Simulation summary

SiO2 (amorphous, Si-CH3 coverage 4.1 nm⁻²), C atom (in a molecule with no bond to the surface; bonded to 3 H and N; one of 4 alike) of intact adsorbed Hf(NEtMe)4, coverage 0.69 per nm²
functional: PBEsol ΔSCF on r2SCAN+rVV10 geometries
remark: its lab check passed, but had no case like this; one small patch, and a learned potential made the glass
C 1s BE (vs. E_vac of the adsorbate-free surface, one-point calibration to experiment): 290.03 eV